Simulation summary

## Ga vacancy near the Al2O3/In0.5Ga0.5As(110) interface, at 1.0 Å into In0.5Ga0.5As off interface 1, the In0.5Ga0.5As (110) upper face bordering Al2O3, with bonds to 3 As and 1 O
hybrid DFT (HSE06) results
remark: one site in one model; the carrier is trapped on other atoms nearby; this method missed its lab check
Fermi contact coupling of 115In at the atom carrying the most spin, charge state -2: 4835.5 MHz

## In vacancy near the interface of In0.5Ga0.5As strained in-plane to the InP(001) lattice, 3.7 Å from interface 1 on the InP side, site with 4 P neighbors
hybrid DFT (HSE06) results
remark: one site in one model; the defect moves or rebonds away from this site; this method missed its lab check
Fermi contact coupling of 115In at the atom carrying the most spin, charge state 0: 2682.0 MHz